Computed values

Compound	Symmetry	System	Functional	Remark	Result
Ba4ZnCd	Cmmm	-	HSE12s	-	electronic density of states near the Fermi level (within about 0.4 eV) 0.932 states/eV per atom
Cu3BiS4	I-42m, tetragonal	-	DFT-LDA	-	electronic density of states near the Fermi level (within about 0.4 eV) 0.587 states/eV per atom
CaPdAu4	Amm2, orthorhombic	-	GGA-PBEsol	-	electronic density of states near the Fermi level (within about 0.4 eV) 0.283 states/eV per atom; largest normal-mode wavenumber at the simulation cell's Brillouin-zone center 209.8 cm-1
MgLu3O	R-3m	on the lattice of MgGd3O	OFR2	-	electronic density of states near the Fermi level (within about 0.4 eV) 0.701 states/eV per atom
FeCu3C6N6	P-31m, trigonal	-	SCAN	doubtful: the run may have ended in a false, metastable or unconverged electronic or spin state	electronic density of states near the Fermi level (within about 0.4 eV) 0.341 states/eV per atom; degree of spin polarisation around E_F -79.71 %
Ga3N2As	P3m1, trigonal	-1% (10-10) biaxial strain	HSEsol	-	electronic density of states near the Fermi level (within about 0.4 eV) 0.057 states/eV per atom; strain-induced change in total energy 2.590 meV per atom; average of the two in-plane principal stresses (tension taken as positive) -2.900 GPa
germanium diphosphide	Pa-3, cubic	pressure: 4 GPa	LDA+SOC	-	electronic density of states near the Fermi level (within about 0.4 eV) 0.242 states/eV per atom
Y3Bi5O4	C2, monoclinic	-	r2SCAN+D3(BJ)-ATM	-	electronic density of states near the Fermi level (within about 0.4 eV) 0.329 states/eV per atom
Ta2Se	P4/nmm, tetragonal	-	r2SCAN+SOC	-	electronic density of states near the Fermi level (within about 0.4 eV) 0.498 states/eV per atom
Ni2PtAg3Bi6	R-3, rhombohedral	+1% (0001) biaxial strain	AM05	-	electronic density of states near the Fermi level (within about 0.4 eV) 0.419 states/eV per atom
Zr3Ir6Fe2Co	C2/m	-	r²SCAN	doubtful: it relaxed to a cell whose proportions differ from the given one's by over 8%	electronic density of states near the Fermi level (within about 0.4 eV) 0.620 states/eV per atom; degree of spin polarisation around E_F -44.59 %; largest normal-mode wavenumber at the simulation cell's Brillouin-zone center 257.1 cm-1; maximum local spin moment 3.321 μ_B; ΔE_mix vs. P4/mmm ZrIr2Co and P4/mmm ZrIr2Fe -14.26 meV per atom
Fe2Co4AlGaC2	I4/mmm, tetragonal	-	PBEsol+SOC	-	electronic density of states near the Fermi level (within about 0.4 eV) 0.940 states/eV per atom; maximum local spin moment 0.484 μ_B; max. abs. orbital moment on a single atom 0.035 μ_B